{"formula": "Cu2HgGeSe2Te2", "sg": "Fmm2, orthorhombic", "xc": "PET-OMAD-S (machine-learned potential)", "K0 [GPa]": 56}
{"formula": "NbVRu", "sg": "Cm, monoclinic", "xc": "WC", "density of states N(E) averaged over approximately EF ± 0.4 eV [states/eV per atom]": 0.921}